compound & case & method & remark & ground-state Bader charge of In [e] & In Bader charge (core-hole state, incl. hole charge) [e] \\
\hline
bare InP(110) & surface In atom (bonded to 2 P, and to O of the adsorbate; 0.6 Å below the adsorbate-free surface's top heavy atom) beside reacted RuO4 (split into O3Ru (on In and P) and O (on In and P)), coverage 0.68 per nm² & r2SCAN on r2SCAN+rVV10 geometries & other products may be lower & 1.07 & 1.23 \\
hydroxylated (111)-oriented slab of bixbyite In2O3 with 3.4 bridged OH groups per nm² & surface In atom (bonded to 5 O; 1.5 Å below the adsorbate-free surface's top heavy atom) beside the adsorbed product of the step O-Sn(NMe2)3* + H2O → O-Sn(NMe2)2(OH)* + HNMe2 (earlier: Sn(NMe2)4 binds at O-H and loses NMe2 as HNMe2), at a coverage of 0.56/nm² & r2SCAN on r2SCAN+rVV10 geometries & the product may have lower forms & 1.88 & 2.28 \\